Computed values

Os2AlSi [Fm-3m] by GGA-PBE => density 13.68 g/cm³, energy above competing phases 21 meV/atom, cohesive energy 6.58 eV/atom, states at Fermi level 0.48 per eV per atom
In₅CoLa [No. 123] by GGA-PBE => formation energy -0.28 eV per atom
Pb₅Sc₆ [No. 72] by r²SCAN => net magnetic moment 0.00 μB per atom
Nb₄O₉I₂ [No. 44] by r2SCAN+rVV10 => net magnetic moment 0.00 μB per atom
thallium(I) phosphate [No. 147] by r2SCAN+rVV10 => change of the mean refractive index with pressure 77.68 10⁻³ per GPa, largest stress-optic coefficient 26.16 per TPa, largest acousto-optic figure of merit for longitudinal sound 228.8 10⁻¹⁵ s³/kg, largest Brillouin figure n⁷p²/ρv 1737.9 10⁻⁹ m² s/kg
PdSrP [No. 187] by GGA-PBEsol => formation energy -1.04 eV per atom
Be₂BaN₂ [No. 140], temperature: 300 by Boltzmann equation in PET-MAD (on a structure that the potential relaxed and DFT didn't) => mean lattice thermal conductivity at 300 K by the Boltzmann equation in a learned potential 13.00 W/(m K), lattice thermal conductivity in its best direction at 300 K by the Boltzmann equation in a learned potential 16.60 W/(m K), lattice thermal conductivity in its worst direction at 300 K by the Boltzmann equation in a learned potential 5.60 W/(m K), ratio of the best direction's lattice thermal conductivity to the worst's at 300 K by the Boltzmann equation in a learned potential 2.95, mean lattice thermal conductivity with one isotope of each element at 300 K by the Boltzmann equation in a learned potential 13.00 W/(m K), mean width of the phonons, as a share of their frequency, at 300 K by the Boltzmann equation in a learned potential 1.7 %
NbHSeS [No. 186] by optB86b-vdW => volume 16.0 Å³ per atom
AlLuGeO₅ [No. 55] by r²SCAN => hole mass in the heaviest direction 31.41 mₑ, holes' distance to the next band at their edge 0.08 eV, electrons' least distance to the next band, among the states near their edge 0.89 eV, holes' least distance to the next band, among the states near their edge 0.00 eV, distance from the electrons' edge to the other spin's 0.00 eV, distance from the holes' edge to the other spin's 0.00 eV
SnZnAg₂O₄ [No. 33] by r2SCAN+rVV10 => volume 14.5 Å³ per atom
AgZn7 [Fm-3m] by PBEsol, at 300 K with vibrations => volume at 300 K with vibrations by PBEsol 14.71 Å³ per atom
CuHfTaS5 [Cmc21] by r2SCAN+rVV10 => volume 21.2 Å³ per atom
Be₂SrGe₂ [No. 129] by r²SCAN => density 4.88 g/cm³, energy above competing phases 59 meV/atom, cohesive energy 3.71 eV/atom, states at Fermi level 0.15 per eV per atom
CuMo3Te4 [P-1] by r²SCAN => volume 23.6 Å³ per atom
AuNaSe [No. 51] by r2SCAN+rVV10 => formation energy -0.65 eV per atom
ZrLiSiAs [No. 129] by phonons alone in r2SCAN, at 300 K => mean free path of electrons at 300 K in r2SCAN 16.8 nm
K2ScInTe4 [P2/m] by r²SCAN => volume 33.5 Å³ per atom
double perovskite Ba2ScNbO6 [Fm-3m] by Boltzmann equation in r2SCAN => share of the lattice thermal conductivity that is tunnelling between modes at 300 K by the Boltzmann equation in r2SCAN 7 %, mean lattice thermal conductivity in r2SCAN at 300 K 6.96 W/(m K), ratio of the best direction's lattice thermal conductivity to the worst's at 300 K by the Boltzmann equation in r2SCAN 1.00, lattice thermal conductivity in its worst direction at 300 K by the Boltzmann equation in r2SCAN 6.96 W/(m K), mean width of the phonons, as a share of their frequency, at 300 K by the Boltzmann equation in r2SCAN 2.2 %
Sr2ZnGaS [R3m] by r²SCAN => density 4.29 g/cm³, energy above competing phases 47 meV/atom, cohesive energy 3.37 eV/atom, states at Fermi level 0.40 per eV per atom
CaTl₂O₄ [No. 36], non-spin-polarized by r²SCAN => calculated band gap 0.39 eV
D022 titanium trialuminide by GGA-PBEsol => formation energy -0.40 eV per atom [measured: formation enthalpy -146.4 kJ/mol (DO22, 298 K)]
Rh5CdZnIn37 [P4] by r²SCAN => volume 24.3 Å³ per atom
BiO(NO3) [Cm] by r2SCAN+rVV10 => net magnetic moment 0.00 μB per atom
Tl₅O₂ [No. 164] by vdW-DF3-opt2 => volume 23.9 Å³ per atom